Computed values

We ran r²SCAN+rVV10 on OsOF₅ in #62 (remark: the magnetic order is undecided) and found that its maximum local moment m_max is 0.36 μB, its volume magnetization μ0M is 0.13 T and its energy change from FM to the most stable non-FM ordering is 0.0 meV per magnetic atom.